Calculated properties

At the r2SCAN+rVV10 level, a surface O atom (bonded to H and 2 Al, and to Al of the adsorbate; donating 2 H bonds to O; level with the adsorbate-free surface's top heavy atom; one of 3 alike) beside intact adsorbed Al2Cl6 on hydroxylated α-Al2O3(0001), with 15.3 bridging OH per nm² (coverage 0.73 per nm²) (remark: partly dissociated, with a bond stretched by over 18%) shows an O–H bond length of 0.99 angstrom, a min. O-Al bond distance of 1.89 angstrom, a length of the longest oxygen–aluminum bond of 2.04 angstrom, a substrate–adsorbate bond distance d(O–Al) of 1.91 angstrom and a shortest H···acceptor distance for H-bonds donated to O of 2.02 angstrom.